| compound | space group | system | functional | result |
|---|---|---|---|---|
| Pb2ZrTiO6 | I4mm | - | GGA-PBE | unit-cell parameter a 5.701 Å; c-axis lattice parameter 8.660 Å |
| SnSiO4 | C222_1 | neutral Si vacancy (V(Si)), relative to the pure elements, supercell of 24 atoms | PET-OMat-S (machine-learned potential) | formation energy E_f 14.17 eV |